Crystal  System  Method  Remark  (0/-) defect level above the top of the valence band [eV]
a-Al2O3  Ca_{Al}, site-averaged  r2SCAN  the same calculation in HSE06 failed its lab check; a learned potential made the glass  0.52